Calculated properties

crystal; symmetry; system; method; remark; result
AgCl4; C2/m; -; r²SCAN+rVV10; -; cell volume per atom 27 Å³/atom
NaSeAsS; Cc; neutral O interstitial, 32-atom cell, from the pure elements; OFR2; doubtful: it includes the strain energy of another functional's geometry; formation energy E_f -0.8 eV
tetragonal Nb3Cu; P4/nmm, tetragonal; neutral copper on the niobium site (next to 1 Cu and 13 Nb), 32 atoms per supercell; r2SCAN; -; density of states within about 0.4 eV of the Fermi energy 0.788 states/eV per atom
tetragonal Fe3Pt2Pd; P4/mmm, tetragonal; -; PBEsol; without LO-TO splitting; maximum zone-center phonon frequency (no LO-TO splitting) 263 cm-1
trigonal Cd5HgSeTe5; P3m1, trigonal; neutral cadmium vacancy (site 4 of 5), 36-atom supercell, referenced to the pure elements; r2SCAN; -; formation energy E_f 2.7 eV
YTl2InBr6; R3; Cd substituting for In, 1 in 4; r2SCAN; -; "theoretical largest E_g near the Fermi energy 1.060 eV; theoretical E_LUMO − E_HOMO 0.333 eV"
hexagonal Ti5Co; P6_3/mmc, hexagonal; (10-10) face, 14.1 Å thick film; HSE06; doubtful: it includes the strain energy of another functional's geometry; γ_surf 1.8 J m⁻²
cubic WRuGe2; Fm-3m, cubic; neutral tungsten on the germanium site, 32-atom supercell, referenced to the pure elements; PBEsol; -; formation energy E_f 0.1 eV
RhCo2Al4; R-3m; (10-11) surface, 10.4 Å film; HSE12; -; theoretical band-gap energy 0.0 eV
SnGe3Si; Cm; neutral Ge vacancy (next to 3 Si and 1 Sn), 30-atom cell; HISS; -; density of states within about 0.4 eV of the Fermi energy 0.164 states/eV per atom
hexagonal CaPdNi3B; P6/mmm, hexagonal; gallium-on-boron substitution, 1 out of 6; HSE06; -; density of states within about 0.4 eV of the Fermi energy 0.287 states/eV per atom
monoclinic SiO2; C2/m, monoclinic; silver-on-silicon substitution (site 2 of 3), 1 out of 12; PBEsol; -; energy of substitution 12.0 eV
tetragonal Nb2VSi2; P4/mbm, tetragonal; neutral carbon interstitial, 30-atom supercell, referenced to the pure elements; MS-B86bl; doubtful: it includes the strain energy of another functional's geometry; formation energy E_f 0.3 eV
orthorhombic VW3Ir4; Imm2, orthorhombic; -; PET-OMat-S (machine-learned potential); -; maximum phonon frequency at Γ (simulation cell) 236.6 cm-1
hexagonal Au3Ag; P6_3/mmc, hexagonal; (0001) face, 7.2 Å thick film; MS0; -; density of states within about 0.2 eV of the Fermi energy 0.366 states/eV per atom
hexagonal BaFeO3; -; cadmium-on-iron substitution (site 2 of 2), 1 out of 6; LDA+U; -; "density of states within about 0.4 eV of the Fermi energy 0.167 states/eV per atom; spin polarization near the Fermi level 60.46 %; cell spin magnetic moment 17.99 Bohr magnetons; largest local spin magnetic moment μ_spin 4.099 Bohr magnetons"